r²SCAN gives a silicon dopant on a phosphorus site (Si_{P}) (site 1 of 2) in Al₂PAs [R3] (1 out of 8) a lattice constant a of 9.684 Å, a unit-cell edge length c of 11.90 Å, a ⟨d⟩ from the doped site to its 4 NNs of 2.483 Å and a ΔV/V (per-atom volumes) of 0.305 %.
r2SCAN+D3(BJ) predicts that a silver dopant on a zinc site (Ag_{Zn}) in ZnSbI [C2/c] (1 out of 10) has a lattice constant a of 4.539 Å, a unit cell dimension b of 21.49 Å, a unit-cell edge length c of 4.181 Å, a ⟨d⟩ from the doped site to its 4 NNs of 2.740 Å and a ΔV/V (per-atom volumes) of 0.540 %.